When an O-vacancy defect near the SiO2–4H-SiC(1-100) interface (2.0 Å into the amorphous SiO2 from interface 1, at a site bonded to 2 Si) is calculated with hybrid DFT (HSE06) (remark: one site in one model; one charge is only metastable; a nearby site is lower; a lower state of another sort isn't counted; this method missed its lab check; includes rebonding), the vertical level above valence band of 4H-SiC (charge +1 to 0) is 1.01 eV, the relaxation energy after the vertical transition (charge +1 to 0) is 1.68 eV and the mass-weighted displacement ΔQ between the charge states (+1/0) is 3.7 amu^½ Å.